First-principles data

Formula; Symmetry; Functional; ion-clamped dielectric constant within the independent-particle approximation (IPA); Polarization anisotropy of the absorption onset [eV]; Photovoltaic efficiency limit for an absorber thickness of 500 nm [%]; Absorption coefficient at 589 nm [per μm]; measured
hexagonal zinc indium sulfide; P3m1; r2SCAN+rVV10 with independent particles and HSE06's gap; 6.70; 0.54; 24.6; 3.66; ZnIn2S4 (layered): electronic permittivity = 6 (in the basal plane, 300 K, infrared)
Ca2SnSe4; Cmmm; r2SCAN+rVV10 with independent particles and HSE06's gap; 6.28; 0.20; 27.3; 4.16; -